Formula, Space group, Case, Method, Magnetization M [Bohr magnetons per atom]
CsVS2, C2/c, -3% uniaxial strain along [010], DFT (r2SCAN), 0.0